Calculated properties

RPBE//r2SCAN+rVV10 gives the reaction Et2S → C2H5S* + C2H5* (Et2S = diethyl sulfide) on clean (100)-oriented TiN surface (1.16 nm² supercell) (remark: not checked against measurements) a reaction energy (from the separated reactants to the adsorbed products, with the surface annealed) of -0.12 eV. r²SCAN gives monoclinic (P21/c) ZrO2 with S on 6.25% of the anion sites (Zr32O60S4 supercell, cell shape and volume relaxed to zero stress) (remark: not checked against measurements) a shortest edge of the pseudocubic cell of 5.207 Å, a middle edge of the pseudocubic cell of 5.259 Å and a longest edge of the pseudocubic cell of 5.322 Å.